First-principles data

Task: estimate the rev-vdW-DF2 result for monoclinic MnGeSe$_{4}$ in P2/m, no. 10 (spins alternating (010) planes).
Answer: average DOS within approximately ±0.4 eV of the Fermi level 0.453 states/eV per atom, maximum site-projected spin moment 2.631 μ_B and ΔE vs. FM start 43.75 meV per Mn atom

Task: estimate the DFT (r2SCAN) result for gamma-palladium(II) chloride in P2$_{1}$/c, no. 14.
Answer: theoretical energy gap 0.79 eV

Task: estimate the PET-OMAD-S (machine-learned potential) result for trigonal TaNb$_{6}$MoC$_{4}$ in P3m1, no. 156.
Answer: C44 42.71 GPa, Voigt-Reuss-Hill Poisson ratio ν$_{VRH}$ 0.344, longitudinal sound velocity v$_{l}$ (polycrystalline) 5.738 km/s, polycrystalline shear wave velocity 2.801 km/s and elastic Debye temperature θ$_{D}$ 392.7 K

Task: estimate the DFT (r2SCAN) result for tetragonal W$_{2}$IrPtNi$_{2}$ in P4mm, no. 99 (on the lattice of W2CoPtNi2).
Answer: G$_{H}$ 129.7 GPa, Hill Young's modulus E$_{H}$ 345.6 GPa, C11 599.3 GPa, C12 177.2 GPa, C13 276.8 GPa and C33 433.9 GPa